DFT results

| compound | space group | case | method | remark | result |
|---|---|---|---|---|---|
| Sn2Ge5Si | P3m1, No. 156 | neutral H_i defect, supercell size: 32 atoms, reference: pure elements | SevenNet-0 (machine-learned potential) | - | E_f 0.69 eV |
| InAlTe3 | R-3, No. 148 | Pb_Al defect, substitution level 1/6 | PBEsol | - | electronic DOS in a window of about ±0.4 eV centered on the Fermi energy 0.200 states/eV per atom |
| TiNb2CN2 | Imm2, No. 44 | Hf_Nb defect (site 1 of 2), 25% Hf substitution | PBEsol | - | electronic DOS in a window of about ±0.4 eV centered on the Fermi energy 0.375 states/eV per atom |
| PbSe | - | (110) film, about 13 Å thick, with Cd for the outermost Pb | rev-vdW-DF2 | - | ionization potential (IP) 5.29 eV |
| aluminum tantalate(110) surface | C2/m, No. 12 | d_slab = 7.2 Å | LAK | - | EA 3.00 eV |
| Nb2CO2Se | P21, No. 4 | neutral Vac_Nb defect (next to 1 C and 3 O), supercell size: 24 atoms | PBEsol | - | mean outward NN displacement Δr around the defect 0.104 Å; greatest distance moved by any host atom 0.812 Å |
| RuCuAl4 | R-3m, No. 166 | neutral Cu_Ru defect, supercell size: 24 atoms, reference: pure elements | BLYP | doubtful: it includes the strain energy of another functional's geometry | E_f 0.49 eV |
| MoSiC2(11-20) surface | R3m, No. 160 | d_slab = 4.7 Å | PBE | - | calculated band gap 0.00 eV |